Simulation summary

[ωB97M-V//ωB97X-D3(BJ)] gaseous MnCp(CO)(NCMe)⁻, quartet, rearranged, anion of: (acetonitrile)(carbonyl)(cyclopentadienyl)manganese (remark: a ground state's spin is unsure; spin-contaminated): ΔE_el(quartet → doublet) = 0.12 eV